With ωB97M-V/C-PCM//B3LYP-D4, we obtain for H3PO4 + SiH3(OH) → H2O + P(O)(OH)2(OSiH3) (in water) (1 mol dm⁻³ in pure water, undissociated forms, no explicit solvent) (remark: checked against only a few measurements) a change in Gibbs energy on reaction at 25 °C of 3.6 kJ mol⁻¹.
With DLPNO-CCSD(T)/CBS//B3LYP-D4 plus ωB97M-V/SMD solvation, we obtain for the aqueous reaction Br2 + In(OH)2(NH2)(H2O) → NH2Br + InBr(OH)2(H2O) (undissociated molecules at 1 mol/L in pure water, no explicit solvent) (remark: checked against only a few measurements) a change in Gibbs energy on reaction at 25 °C of -18.3 kJ mol⁻¹.
With ωB97M-V/SMD//B3LYP-D4, we obtain for the aqueous reaction HF + Si(OH)3(OSi(OH)(OSi(OH)3)2) → Si(OH)4 + Si(OH)3(OSiF(OH)(OSi(OH)3)) (1 mol dm⁻³ in pure water, undissociated forms, no explicit solvent) (remark: checked against only a few measurements; the continuum hydrates HF too weakly) a change in Gibbs energy on reaction at 25 °C of -20.0 kJ mol⁻¹ and a ΔE_elec of reaction of 1.0 kJ mol⁻¹.
Calculations on Si(NH2)3(NHCH3) + H2O → CH3(NH2) + Si(OH)(NH2)3 (in water) (1 mol dm⁻³ in pure water, undissociated forms, no explicit solvent) with LC-ωPBE-D3(BJ)/SMD//B3LYP-D4 (remark: checked against only a few measurements) yield a change in Gibbs energy on reaction at 25 °C of -53.8 kJ mol⁻¹.
Calculations on the H3PO4 + Ti(OH)3(NH2) reaction leading to NH3 + Ti(OH)3(OP(O)(OH)2) in an aqueous medium (1 mol dm⁻³ in pure water, undissociated forms, no explicit solvent) with LC-ωPBE-D3(BJ)/SMD//B3LYP-D4 (remark: checked against only a few measurements) yield a change in Gibbs energy on reaction at 25 °C of -23.8 kJ mol⁻¹.
Calculations on the reaction of Si(OH)3(NHSi(OH)3) with HF in water to yield Si(OH)3(NH2) and SiF(OH)3 (1 mol dm⁻³ in pure water, undissociated forms, no explicit solvent) with DLPNO-CCSD(T)/CBS//B3LYP-D4 plus ωB97M-V/SMD solvation (remark: checked against only a few measurements; the continuum hydrates HF too weakly) yield a change in Gibbs energy on reaction at 25 °C of -75.3 kJ mol⁻¹.
Calculations on HF + Si(OH)(NH2)3 → NH3 + SiF(OH)(NH2)2 (in water) (1 mol dm⁻³ in pure water, undissociated forms, no explicit solvent) with ωB97M-V/SMD//B3LYP-D4 (remark: checked against only a few measurements; the continuum hydrates HF too weakly) yield a change in Gibbs energy on reaction at 25 °C of -93.7 kJ mol⁻¹ and a ΔE_elec of reaction of -90.4 kJ mol⁻¹.
Calculations on the aqueous reaction HF + GeH2(OH)(GeH3) → H2 + GeHF(OH)(GeH3) (undissociated molecules at 1 mol/L in pure water, no explicit solvent) with ωB97M-V/C-PCM//B3LYP-D4 (remark: checked against only a few measurements) yield a change in Gibbs energy on reaction at 25 °C of -51.4 kJ mol⁻¹.